Simulation summary

IrNiCu<sub>4</sub> in P4/mmm, tetragonal
functional: PBEsol+DMFT
largest persistent d-electron local moment in the paramagnet: 0.217 Bohr magnetons
maximum instantaneous local moment of a d shell: 1.000 Bohr magnetons
quasiparticle mass renormalisation: 1.224

L12-ordered CoPd<sub>3</sub>
functional: PBEsol+DMFT
largest persistent d-electron local moment in the paramagnet: 1.906 Bohr magnetons
maximum instantaneous local moment of a d shell: 1.986 Bohr magnetons

ZrNi<sub>4</sub>Sn in F-43m, cubic
functional: PBEsol+DMFT
largest persistent d-electron local moment in the paramagnet: 0.112 Bohr magnetons
maximum instantaneous local moment of a d shell: 1.020 Bohr magnetons
quasiparticle mass renormalisation: 1.437

WMoIrPt in Pmmm
functional: PBEsol+DMFT
largest persistent d-electron local moment in the paramagnet: 0.141 Bohr magnetons
maximum instantaneous local moment of a d shell: 1.742 Bohr magnetons
quasiparticle mass renormalisation: 1.071

ScNi4Zn in F-43m
functional: PBEsol+DMFT
largest persistent d-electron local moment in the paramagnet: 0.088 Bohr magnetons
maximum instantaneous local moment of a d shell: 0.992 Bohr magnetons
quasiparticle mass renormalisation: 1.508

ilmenite-type LiNbO<sub>3</sub>, +0.5% biaxial strain in the (0001) plane
functional: PBEsol+DMFT
largest persistent d-electron local moment in the paramagnet: 0.053 Bohr magnetons
maximum instantaneous local moment of a d shell: 1.366 Bohr magnetons

ZrWCoSi<sub>2</sub> in I-4m2, tetragonal, +3% biaxial strain in the (110) plane
functional: PBEsol+DMFT
largest persistent d-electron local moment in the paramagnet: 0.708 Bohr magnetons
maximum instantaneous local moment of a d shell: 1.554 Bohr magnetons
quasiparticle mass renormalisation: 1.583

V2Si in I4/mcm
functional: PBEsol+DMFT
largest persistent d-electron local moment in the paramagnet: 0.286 Bohr magnetons
maximum instantaneous local moment of a d shell: 1.908 Bohr magnetons
quasiparticle mass renormalisation: 1.329

ZrNiSi in P-62m, hexagonal
functional: PBEsol+DMFT
largest persistent d-electron local moment in the paramagnet: 0.069 Bohr magnetons
maximum instantaneous local moment of a d shell: 1.028 Bohr magnetons
quasiparticle mass renormalisation: 1.177

CV<sub>2</sub> in P-3m1, trigonal
functional: PBEsol+DMFT
largest persistent d-electron local moment in the paramagnet: 0.093 Bohr magnetons
maximum instantaneous local moment of a d shell: 1.770 Bohr magnetons
quasiparticle mass renormalisation: 1.207

CrNi<sub>2</sub>PtN in P4/mmm, tetragonal
functional: PBEsol+DMFT
largest persistent d-electron local moment in the paramagnet: 2.654 Bohr magnetons
maximum instantaneous local moment of a d shell: 3.108 Bohr magnetons

gupeiite (Fe<sub>3</sub>Si), -2.4% uniaxial strain along [001]
functional: PBEsol+DMFT
largest persistent d-electron local moment in the paramagnet: 2.337 Bohr magnetons
maximum instantaneous local moment of a d shell: 2.605 Bohr magnetons

δ′-NbN in P6<sub>3</sub>/mmc, hexagonal, -0.5% biaxial strain in the (11-20) plane
functional: PBEsol+DMFT
largest persistent d-electron local moment in the paramagnet: 0.000 Bohr magnetons
maximum instantaneous local moment of a d shell: 1.566 Bohr magnetons
quasiparticle mass renormalisation: 1.075

CrAs<sub>2</sub> in P-6m2, hexagonal
functional: PBEsol+DMFT
largest persistent d-electron local moment in the paramagnet: 0.133 Bohr magnetons
maximum instantaneous local moment of a d shell: 1.999 Bohr magnetons

Ni2TaPO7 in Cm
functional: PBEsol+DMFT
remark: not the ground state
largest persistent d-electron local moment in the paramagnet: 1.900 Bohr magnetons
maximum instantaneous local moment of a d shell: 1.928 Bohr magnetons

3R-MoS<sub>2</sub>, +2.4% shear strain between [1-100] and [0001]
functional: PBEsol+DMFT
largest persistent d-electron local moment in the paramagnet: 0.000 Bohr magnetons
maximum instantaneous local moment of a d shell: 1.719 Bohr magnetons

MnAlF<sub>5</sub> in Immm, orthorhombic, +2.4% biaxial strain in the (100) plane, other dimensions held
functional: PBEsol+DMFT
largest persistent d-electron local moment in the paramagnet: 4.935 Bohr magnetons
maximum instantaneous local moment of a d shell: 4.941 Bohr magnetons

FeS in P4/nmm, tetragonal, -1% uniaxial strain along [100]
functional: PBEsol+DMFT
largest persistent d-electron local moment in the paramagnet: 0.255 Bohr magnetons
maximum instantaneous local moment of a d shell: 1.800 Bohr magnetons
quasiparticle mass renormalisation: 1.440

Ag2NiO2 in R-3m
functional: PBEsol+DMFT
largest persistent d-electron local moment in the paramagnet: 1.053 Bohr magnetons
maximum instantaneous local moment of a d shell: 1.506 Bohr magnetons
quasiparticle mass renormalisation: 2.934

LiSrCuF<sub>6</sub> in P312, trigonal
functional: PBEsol+DMFT
largest persistent d-electron local moment in the paramagnet: 1.790 Bohr magnetons
maximum instantaneous local moment of a d shell: 1.839 Bohr magnetons

FePbF<sub>6</sub> in R-3, rhombohedral, on the lattice of FeSnF6
functional: PBEsol+DMFT
largest persistent d-electron local moment in the paramagnet: 4.729 Bohr magnetons
maximum instantaneous local moment of a d shell: 4.758 Bohr magnetons

Rh<sub>2</sub>PtIn in I4/mmm, tetragonal
functional: PBEsol+DMFT
largest persistent d-electron local moment in the paramagnet: 0.165 Bohr magnetons
maximum instantaneous local moment of a d shell: 1.239 Bohr magnetons
quasiparticle mass renormalisation: 1.179

Sr<sub>2</sub>NbO<sub>4</sub> in I4/mmm, tetragonal, at 10 GPa
functional: PBEsol+DMFT
largest persistent d-electron local moment in the paramagnet: 0.332 Bohr magnetons
maximum instantaneous local moment of a d shell: 1.488 Bohr magnetons
quasiparticle mass renormalisation: 1.357

BaSrMn2Sn2Sb2 in Amm2
functional: PBEsol+DMFT
largest persistent d-electron local moment in the paramagnet: 3.678 Bohr magnetons
maximum instantaneous local moment of a d shell: 3.780 Bohr magnetons

ZrVI<sub>6</sub> in P-31m, trigonal, at 4 GPa
functional: PBEsol+DMFT
remark: not the ground state
largest persistent d-electron local moment in the paramagnet: 2.951 Bohr magnetons
maximum instantaneous local moment of a d shell: 3.114 Bohr magnetons

FeC<sub>2</sub> in Pmmn, orthorhombic
functional: PBEsol+DMFT
largest persistent d-electron local moment in the paramagnet: 0.591 Bohr magnetons
maximum instantaneous local moment of a d shell: 1.813 Bohr magnetons
quasiparticle mass renormalisation: 1.856

NiIn2 in Fm-3m
functional: PBEsol+DMFT
largest persistent d-electron local moment in the paramagnet: 0.040 Bohr magnetons
maximum instantaneous local moment of a d shell: 0.944 Bohr magnetons
quasiparticle mass renormalisation: 1.149

NbPtSi in P6<sub>3</sub>mc, hexagonal, on the lattice of HfPtSi
functional: PBEsol+DMFT
largest persistent d-electron local moment in the paramagnet: 0.350 Bohr magnetons
maximum instantaneous local moment of a d shell: 1.796 Bohr magnetons
quasiparticle mass renormalisation: 1.228

Ca<sub>2</sub>CuO<sub>3</sub> in Immm, orthorhombic, -1% biaxial strain in the (100) plane
functional: PBEsol+DMFT
largest persistent d-electron local moment in the paramagnet: 0.738 Bohr magnetons
maximum instantaneous local moment of a d shell: 0.901 Bohr magnetons

Sc<sub>2</sub>NiAs in Amm2, orthorhombic
functional: PBEsol+DMFT
largest persistent d-electron local moment in the paramagnet: 0.045 Bohr magnetons
maximum instantaneous local moment of a d shell: 1.019 Bohr magnetons
quasiparticle mass renormalisation: 1.068

NiGa<sub>2</sub>O<sub>4</sub> in P-3m1, trigonal
functional: PBEsol+DMFT
largest persistent d-electron local moment in the paramagnet: 1.878 Bohr magnetons
maximum instantaneous local moment of a d shell: 1.912 Bohr magnetons

LaNiO2 in P4/mmm, -2% biaxial strain in the (100) plane
functional: PBEsol+DMFT
largest persistent d-electron local moment in the paramagnet: 0.754 Bohr magnetons
maximum instantaneous local moment of a d shell: 1.080 Bohr magnetons